Simulation summary

When La2Ag4Al5 (Fmmm) is calculated with r²SCAN, the abs. cross section per particle volume (small sphere in water, 400–700 nm) is 15 μm²/μm³ and the abs. cross section per particle volume (small sphere in water, 700–1350 nm) is 4.6 μm²/μm³.

We ran r²SCAN on tetragonal TiRhPtAu (#119) and found that its N(E$_{F}$) including spin-orbit coupling is 0.51 per eV per atom.

When orthorhombic BaCuTiS$_{3}$ (#63) is calculated with r2SCAN shifted to the HSE06 gap, the n(0) is 2.60, the electronic contribution to the dielectric constant is 6.75, the real part of the complex refractive index at 589 nm is 2.96, the birefringence Δn at long wavelengths is 0.323, the birefringence value (Δn) at λ = 589 nm is 0.768 and the direct-transition absorption onset at α = 1 × 10⁴ cm⁻¹ is 2.12 eV.

When cubic Sr$_{2}$BiFeO$_{6}$ (#225) is calculated with HSE, the calculated minimum vertical gap between the valence and conduction bands is 1.47 eV and the calculated band gap including spin-orbit coupling is 1.50 eV.